Simulation summary

At the PBE0 level, SbGaS2Te (No. 44) (under 2 GPa pressure) shows a calculated smallest direct gap of 1.011 eV.
At the PBE0@PBE level, HfGeO4 (P-421m) (+2.4% biaxial strain in the (001) plane, other dimensions held) shows a calculated smallest direct gap of 4.660 eV.
According to r2SCANh, SnSiO4 (Cmmm) (-2% biaxial strain in the (001) plane) has a calculated smallest direct gap of 4.182 eV.
According to HSE, HfPtS4 (No. 10) has a calculated smallest direct gap of 1.841 eV.